Cu (copper) [Fm$\bar{3}$m, cubic], [001] axis strained uniaxially by +2% by DFT-r2SCAN => density of states within about 0.2 eV of the Fermi level 0.286 states/eV per atom, mean Fermi velocity 11.39 10⁵ m/s, Drude plasma energy (mean over directions) 9.257 eV, Drude plasma energy (in the basal plane) 9.251 eV, Drude plasma energy (along c) 9.270 eV, resistivity times mean free path, ρλ (mean over directions) 6.581 10⁻¹⁶ Ω m² [experiment: unstrained Cu (Fm-3m): plasma energy = 8.7 eV (Drude fit with constant interband permittivity), plasma energy = 8.76 eV (Drude fit to optical data), plasma energy = 9 eV (approximate, Drude plasma energy)]